Calculated properties

amorphous SiOCN with 11 at.% H (Si40O40N18C10H14 model), one CO molecule, most stable site in a single supercell, center 3.03 Å from the nearest unperturbed host atom, shortest guest–host distance d(O–H) = 2.67 Å, static
functional: r2SCAN+rVV10
remark: the glass is a bond-switching model; for the intact gas, which may also react with the glass
Bader charge q_mol of the molecule: -0.01 e
guest molecule bond length: 1.136 Å
Δr_max of the host atoms: 0.06 Å
strain energy E_strain of the host glass: 0.00 eV

amorphous InGaZnO4, Zn atom (bonded to 4 O; 2.79 Å from the defect) at interstitial H (charge -1; as H on metal; nearest metals Ga at 1.7 Å, Zn at 1.7 Å, Zn at 2.8 Å, Ga at 3.1 Å and Zn at 3.2 Å)
functional: HSE06 on r2SCAN geometries
remark: such values missed their lab check; a learned potential made the glass; usually not the lowest form at this charge
⁶⁷Zn C_Q: -22.5 MHz

an O vacancy near the interface of amorphous SiO2 on amorphous InGaZnO4 (model 2), 1.8 Å into the amorphous SiO2 from interface 1, total charge 0, reaction: among the atoms of Si-Si + H2S, a step that breaks In-O, In-O, In-O, Zn-O, O-H, Si-S and S-H and forms Ga-O, In-O, In-O, In-O, In-O, In-S, Zn-S, Zn-O, O-H, Si-S and Si-H
functional: RPBE
remark: one path at one site in one model; may include a change elsewhere in the stack; not checked against measurements
final-state energy relative to the isolated neutral site and gas-phase H2S: -1.29 eV

silicon, C at a substitutional site adjacent to a Cr interstitial, lowest-energy structure taken separately for each charge
functional: HSE06
remark: the pair may not be bound
minimum principal component of the elastic dipole tensor, charge state +1, Fermi level at the valence band maximum (positive for expansion): -11.2 eV
middle eigenvalue of the elastic dipole tensor, charge state +1, EF at the valence band maximum (positive for lattice expansion): -8.4 eV
largest principal value of the elastic dipole tensor in charge state +1 with the Fermi level at the VBM (positive for lattice expansion): -7.1 eV

SiMe3Cl adsorbed on a free monolayer of h-BN, coverage 0.74 per nm², intact
functional: RPBE-D3//r2SCAN+rVV10
remark: not checked against measurements
Ead (negative values indicate attraction to the surface): -0.35 eV

CH2CCH* dissociation to CH2C* and CH* on the mixed Ni/Si termination of NiSi(010) (b < a < c setting)
functional: rev-vdW-DF2
transition-state C–C bond length for the bond being broken: 2.06 Å
transition-state imaginary-mode wavenumber with immobile slab atoms, sign dropped: 275 cm-1
q_ads(TS), net Bader charge: -2.10 e
ΔZPE‡ (forward): -0.08 eV

the second intermediate in the aqueous cleavage of the Ti-O bond of Ti(OH)3-OSi(OH)3 (a cluster model of a silicate of Ti) by HF, 3 further explicit waters, etchant at 1 mol/L, a path on which the metal first binds the new group; at this point: with the bond whole and a new group other than water on the metal
functional: B3LYP-D4/C-PCM
length of the Ti–O bond to the leaving group: 2.130 Å
new Ti–F bond length: 1.860 Å
entering group–reaction centre–leaving group bond angle: 156 deg

bare monoclinic-phase ZrO2 (-111) substrate, C atom (in C2H6N; bonded to 3 H and N; 1.3 Å above the adsorbate-free surface's top heavy atom) of the adsorbed product of the step SiMe3(NMe2) → SiMe3* + NMe2*, areal coverage of 0.75 per square nanometer
functional: r2SCAN ΔSCF on r2SCAN+rVV10 geometries
remark: not checked against measurements; the product may have lower forms
XPS chemical shift of C 1s with respect to C bonded to 3 H and one N in gaseous (dimethylamino)trimethylsilane: -0.49 eV
initial-state contribution to the C 1s core-level shift relative to C bonded to 3 H and N in gas-phase SiMe3(NMe2): 1.06 eV
final-state component of the C 1s CLS vs C bonded to 3 H and N in Me3SiNMe2(g): -1.55 eV

splitting of CCCHCC* into CHCC* + C2* on the mixed aluminum/rhodium-terminated RhAl(110) surface
functional: rev-vdW-DF2
remark: not checked against measurements
reaction energy at infinite separation of the adsorbed species: 0.77 eV

the aqueous cleavage of the B-O bond of B(OH)2-OSi(OH)3 (a cluster model of borosilicate glass) by F⁻, 3 further explicit waters, etchant at 1 mol/L, associative path
functional: PBE0-D3(BJ)/SMD//B3LYP-D4
remark: this method missed its lab check; the change with temperature is unreliable
log10 of the pseudo-first-order Eyring rate constant per bond in s⁻¹ at 80 °C and 1 mol/L etchant: 1.5

silicon carbide in #216, under [100] uniaxial tensile stress
functional: r2SCAN
σ_true (tension, ε = 1%): 3.55 GPa
σ_true (tension, ε = 2.5%): 9.03 GPa
σ_true (tension, ε = 5%): 18.5 GPa
σ_true (tension, ε = 7.5%): 28.2 GPa
σ_true (tension, ε = 10%): 38.0 GPa
σ_true (tension, ε = 12.5%): 47.5 GPa

niobium nitride in #187, H interstitial, P_H2 = 1 bar, solid solution only, compounds not considered
functional: PBEsol on rescaled r2SCAN geometries
remark: not checked against measurements
log10 of the equilibrium concentration of dissolved H in atoms per host atom at 100 °C: -14.1
log10 of the equilibrium concentration of dissolved H in atoms per host atom at 400 °C: -9.5
log10 of the equilibrium concentration of dissolved H in atoms per host atom at 800 °C: -7.5

Si dangling bond (backed by two Si and one O) with added Cl near the interface of HfO2/SiO2 on Si(001), distance from interface 1 0.6 Å, within Si, upper (001) face adjoining SiO2
functional: HSE06
remark: one site in one model
net spin moment, q = 0: 0.00 μB
shortest bond length of the Cl atom, to Si, charge state 0: 2.077 Å
IAO charge of the Cl atom, charge state 0: -0.28 e

amorphous Si3N4 surface with 4.3 NH2 nm⁻² and 4.3 NH nm⁻², (dimethylamino)trimethylsilane adsorbed, 1.16 nm² supercell
functional: optB88-vdW//r2SCAN+rVV10
remark: not checked against measurements; one patch of a glass that a learned potential made; the slab has a lower form
energy change on adsorption of the intact molecule (negative if bound): -0.85 eV

Pt in Fm-3m, Ga on Pt's site at the intrinsic stacking fault on (111)
functional: r2SCAN
remark: this method missed its lab check
change in fault energy per 1% of sites, estimated for a dilute random solid solution: -3.6 mJ/m²

gas-phase fragmentation of the SnH anion to H⁻ and neutral Sn
functional: ωB97M-V//ωB97X-D3(BJ)
remark: not checked against measurements; an atom's spin-orbit lowering may be too small
dissociation energy at 0 K: 2.87 eV

gas-phase reaction BH2(SMe) → BH2 + SMe
functional: CCSD(T)//PBE0-D3(BJ)
remark: not checked against measurements
bond strength as the dissociation enthalpy at T = 298 K: 461.3 kJ/mol

perovskite cell of 4 SrTiO3 units with 3 of its strontium atoms replaced by barium, lowest arrangement found, (111) film clamped to the lattice of SrRuO3, space group Pm, pseudocubic axes a ≤ b ≤ c, single domain at 0 K and fixed strain
functional: PBEsol
remark: the same calculation in r2SCAN+rVV10 missed its lab check; functionals disagree over twofold along one direction; for one orientation of the dopants; the cell is polar, so this may be a frozen ferroelectric's response; omits the quantum motion that keeps real SrTiO3 non-polar
static relative permittivity εr (lowest principal value): 71.6
principal static dielectric constant ε2 (ε1 ≤ ε2 ≤ ε3): 107
largest principal static dielectric constant: 110

wet-etch reaction in which aqueous F⁻ breaks the Si-H bond of a Si(GeH3)(SiH3)(OH)-H cluster modeling SiGe, 1 M etchant, 3 more waters treated explicitly, associative channel
functional: ωB97M-V/SMD//B3LYP-D4
remark: this method missed its lab check
Gibbs free energy of the reactant complex relative to the separated reactants at 25 °C: 21.9 kJ/mol
G_rel of the 1st TS (forming Si–F bond, 25 °C, zero at separated reactants): 39.4 kJ/mol
relative free energy ΔG of the adduct IM1 at 25 °C (separated reactants taken as zero): 23.1 kJ/mol
free energy of intermediate 2, with the bond cleaved and a new group on the centre, relative to the isolated reactants at 25 °C: 82.7 kJ/mol
G_rel of the 3rd TS (2 H transfers, T = 25 °C, separated reactants as reference): 83.9 kJ/mol
G_rel of the product complex (25 °C, reference: infinitely separated reactants): -41.0 kJ/mol

aluminum nitride, Cl on the N site, charge -1, spin 1/2, about Cs symmetry, nucleus: N with 4 Al at 1.88 to 1.99 Å, 1.99 Å from the atom with the most spin, mean of 2 alike
functional: HSE06
local p-channel spin population (PAW-sphere projection): 0.012 electrons

bare TiN(100), reaction Ru(EtCp)2 → C14H17Ru* + H* (by C-H scission, on the surface's metal atoms; Ru(EtCp)2 = bis(ethylcyclopentadienyl)ruthenium) at a full inhibitor layer of thiophene (bound by thiophene → C4H3S* + ½ H2; 3.9 per nm²), less one molecule per cell,, 1.78 nm² cell, gas at 10 Pa
functional: transition-state theory on optB88-vdW//r2SCAN+rVV10
remark: not checked against measurements; from a constrained structure, not a true saddle; with estimated vibrations
activation energy for reaction out of the adsorbed state from the Arrhenius equation at 250 °C: 1.08 eV
log10 of the surface reaction rate constant relative to the adsorbed state, k in s⁻¹, T = 250 °C: 3.1
log10 of the fraction of impinging molecules that react at 250 °C: -4.6

V_N near the Si3N4/Si(111) interface, 3.6 Å from interface 2 on the amorphous Si3N4 side, bonded to 3 Si atoms, EF at the valence-band top of Si, relative to molecular N2
functional: HISS
remark: one site in one model; not converged with the cell's size; not checked against measurements
formation energy of the defect with charge q = -1: 4.25 eV

amorphous SiO2 surface with an OH density of 4.1 nm⁻², reaction OH* + EtSH → SEt* + H2O (surface group's replacement), 1.45 nm² surface cell
functional: transition-state theory on rev-vdW-DF2//r2SCAN+rVV10
remark: not checked against measurements; one patch of a glass that a learned potential made
log₁₀ of the first-order rate constant for reaction from the adsorbed state, in s⁻¹, at 300 °C: -3.2
log₁₀ of the first-order rate constant for reaction from the adsorbed state, in s⁻¹, at 400 °C: -1.0

V_O near the a-HfO2/a-InGaZn4O7 interface, distance from interface 2 into the amorphous InGaZn4O7: 0.1 Å
functional: TASK
remark: one site in one model; shallow levels aren't counted; a lower structure may be missing
lowest-formation-energy charge state across the whole amorphous InGaZn4O7 band gap: 2 e

dissociation of adsorbed AlH3Cl into adsorbed AlH3 and Cl on W(110)
functional: optB88-vdW//rev-vdW-DF2
remark: this method puts whole depositions too far uphill
reaction energy at infinite separation of the adsorbed species: 0.02 eV

bare RuAl(110), Ni atom (bonded to 4 C, and to Al and 2 Ru of the surface) of intact adsorbed NiCp2, coverage 1.00 per nm²
functional: PBEsol ΔSCF on r2SCAN+rVV10 geometries
remark: not checked against measurements; partly dissociated, with a bond stretched by over 18%; less sure for a transition metal in a compound
ΔEB(Ni 2p3/2) relative to Ni bound to 4 C in Ni(CO)4(g), with the adsorbate-free work function φ added to the Fermi-referenced EB: -4.56 eV

monoclinic HfO2 in P21/c, interstitial W, charge +1, spin 1/2, about C1 symmetry, nucleus: Hf with 7 O at 2.10 to 2.26 Å and 1 W at 2.84 Å, 2.84 Å from the atom with the most spin
functional: HSE06
remark: hardly checked against measurements for such a metal; the isotropic part lacks core polarization
A_iso(¹⁷⁷Hf): -5.64 MHz
axial hyperfine constant b of hafnium-177 with A∥ = a + 2b: -0.39 MHz

gas-phase reaction Ir(MeCp)(chd) → IrH(chd) + cyclo[C(CH2)CHCHCHCH], chd: 1,3-cyclohexadiene
functional: PBE0-D3(BJ)
remark: a bond opens before this saddle, over an unknown barrier
ν_imag of the transition state (magnitude): 570 cm-1
breaking C-H bond distance at the TS: 1.513 Å
breaking Ir-C bond distance at the TS: 3.639 Å
transition-state Ir–H distance for the bond being formed: 1.647 Å

Heusler ScCu2In in Fm-3m
functional: r2SCAN
remark: not checked against measurements
(ħω_p)²: 24.8 eV²

sapphire (alumina), Si on the Al site adjacent to a H interstitial, charge +1, spin 1/2, about C1 symmetry, nucleus: O with 4 Al at 1.87 to 1.97 Å and 1 H at 2.01 Å, 2.01 Å from the atom with the most spin
functional: r2SCAN on HSE06 geometries
remark: this charge is never the stable one
nuclear quadrupole coupling constant of ¹⁷O: 1.95 MHz
N↑ − N↓ in the atom's Voronoi cell: 0.056 electrons

MoOCl/β-Mo2N(001) (mixed Mo/N termination)
functional: rev-vdW-DF2
remark: this method missed its lab check
adsorption energy, with more negative values meaning stronger binding: -5.97 eV
energy of formation from Mo(s), HCl(g), H2O(g) and H2(g): -2.52 eV

short-circuited metal-ferroelectric-metal capacitor with (001)-oriented Pca21 Hf0.5Zr0.5O2 and CoSi2(110) electrodes, 8 cation planes thick, ordered alloy, fluorite-type CoSi2 strained to fit the film, abrupt single-domain model, polarization counted from cubic fluorite, at the interface that the polarization points toward
functional: r2SCAN+rVV10
remark: not checked against measurements; the film reconstructed here
surface density of contacts between the film's O and the electrode's Si: 5.0 per nm²
length of the shortest contact between oxygen in the film and silicon in the electrode: 1.74 Å
average length of interfacial contacts between O atoms of the film and Si atoms of the electrode: 1.77 Å
surface density of contacts between the film's O and the electrode's Co: 2.5 per nm²
length of the shortest contact between oxygen in the film and cobalt in the electrode: 2.09 Å
average length of interfacial contacts between O atoms of the film and Co atoms of the electrode: 2.09 Å